Calculated properties

Formula, Space group, Case, Method, Remark, Result, measured
BaIrO3, P63mc, "(11-20) surface, 11.4 Å film", HISS, -, calculated band gap 0.00 eV, "bulk BaIrO3 (9R, C2/m): optical gap 0.15 eV (single crystal, approximate, gap opening below the 180 K magnetic transition)"
monoclinic MnPdO4, P21/c, "neutral Mn antisite on the Pd site (Mn_Pd), 36-atom host supercell, chemical potentials taken from the elemental phases", PBEsol, doubtful: it relaxed to a cell whose proportions differ from the given one's by over 8%, defect formation energy -3.94 eV, -
tetragonal CaRuB, P4/nmm, -, HSE06, doubtful, bulk modulus 45 GPa, -
CsSnSbBr6, P312, "(11-20) surface, 11.2 Å film", PET-OMAD-S (machine-learned potential), -, surface energy 0.08 J/m2, -
cubic Mg6In2N (1 1 1), Fm-3m, slab thickness = 5.1 Å, LDA, -, work function 4.19 eV, -
Cr, Pm-3n, "(001) surface, 6.2 Å film", vdW-DF3-opt2, doubtful: it includes the strain energy of another functional's geometry, surface energy 3.76 J/m2, Cr (phase not stated): mean surface energy 2.3 J/m² (at melting point)
triclinic Ti5Mo, P-1, "neutral Mo vacancy (V_Mo), 36-atom simulation cell", r2SCAN, doubtful: the result may have an error that comes from the set-up or the analysis, mean outward shift of the defect site's first shell of neighbours -0.116 Å, -
tetragonal V8Pd, I4/mmm, -, PET-OMat-S (machine-learned potential), -, shear modulus (Hill average) 49.58 GPa; Young's modulus (Hill average) 136.1 GPa; elastic constant C11 265.6 GPa; elastic constant C12 124.5 GPa; elastic constant C13 139.6 GPa; elastic constant C33 254.4 GPa, -